DFT results

Q: What does r2SCAN meta-GGA give for niobium arsenide [I4₁md] (remark: not checked against measurements)?
A: The bulk ballistic conductance per unit area along [1-10] at 300 K is 0.0562 ×10¹⁵ S/m².